[r²SCAN+rVV10] MoCl5/chlorinated m-HfO2(-111) with 2.3 terminal + 6.9 bridging Cl nm⁻², molecular adsorption, coverage 0.76 nm⁻²: shortest bond from adsorbate Mo to surface Cl = 2.80 angstrom, largest Mo-Cl bond length change upon adsorption = 0.038 angstrom